Simulation summary

When interstitial oxygen in low-density amorphous InGaZnO4 (5.24 g/cm³) (at a site where it rests at charge 0 as a peroxide ion, with O bonded to Ga at 1.93 Å, In at 2.14 Å, and O bonded to In at 2.24 Å, Zn at 2.31 Å, In at 2.31 Å) is calculated with DD-PBE0 (remark: a learned potential made the glass; not checked against measurements, and a related check on crystals missed; a single hole may be bound too weakly; one site in one model), the effective correlation energy U is -0.50 eV.